First-principles data

formula & space group & system & functional & remark & result \\
\hline
GaInCa$_{2}$N$_{2}$ & #99 & - & GGA-PBEsol & doubtful & electronic density of states near the Fermi level (within about 0.4 eV) 0.125 states/eV per atom \\
MgRuAs & Pnma & neutral As vacancy, 24-atom cell & r²SCAN-L & - & electronic density of states near the Fermi level (within about 0.4 eV) 0.468 states/eV per atom \\
Ti$_{4}$La$_{3}$CaO$_{12}$ & #6 & - & vdW-DF3-opt1 & - & electronic density of states near the Fermi level (within about 0.4 eV) 0.399 states/eV per atom \\
B20 nickel monosilicide & #198 & $\mathrm{Fe_{Ni}}$ defect, 1 in every 16 substituted & GGA-PBEsol & doubtful: the average over energy may be far from the value at the Fermi level itself, and can even change the other way & electronic density of states near the Fermi level (within about 0.4 eV) 0.345 states/eV per atom \\
Co3Si & P63/mmc & W substituting for Co, 1 in 18 & TM & - & electronic density of states near the Fermi level (within about 0.4 eV) 1.076 states/eV per atom \\
CuNiZr$_{4}$ & #97 & - & SOGGA & - & electronic density of states near the Fermi level (within about 0.4 eV) 1.207 states/eV per atom \\
Sc$_{3}$Ge$_{4}$ & #63 & neutral $\mathrm{V_{Ge}}$ defect (next to 2 Ge and 7 Sc), supercell of 42 atoms & r²SCAN+D3(BJ)-ATM & - & electronic density of states near the Fermi level (within about 0.4 eV) 0.392 states/eV per atom \\
PdCu$_{2}$GeSe$_{4}$ & #121 & $\mathrm{Sb_{Se}}$ defect, 1 in every 16 substituted & mBEEF & - & electronic density of states near the Fermi level (within about 0.4 eV) 0.498 states/eV per atom \\
Ru2Cl5I & Amm2 & neutral vacant Cl site (site 2 of 3), 32-site supercell & r²SCAN+D3(BJ) & - & electronic density of states near the Fermi level (within about 0.4 eV) 0.691 states/eV per atom \\
Co2AgCu & Cm & neutral Co-on-Cu antisite, 36-atom cell & r²SCAN+rVV10 & - & electronic density of states near the Fermi level (within about 0.4 eV) 0.604 states/eV per atom; electron spin polarization in an energy window around E$_{F}$ -57.63 %; total magnetization of the cell 35.11 μB; maximum site-projected spin moment 2.001 μB \\
AgMgCa$_{4}$ & #123 & $\mathrm{Li_{Ag}}$ defect, 1 in every 4 substituted & DFT-LDA & - & electronic density of states near the Fermi level (within about 0.4 eV) 0.954 states/eV per atom \\
FeCrY$_{2}$ & #160 & - & HSE & - & electronic density of states near the Fermi level (within about 0.4 eV) 0.762 states/eV per atom \\